Computed values

Calculations on C16H14CdN2O6 [C2/c] with r2SCAN+rVV10 yield an energy above hull of 163 meV/atom, a cohesive energy of 5.10 eV/atom and a density of 2.00 g/cm³.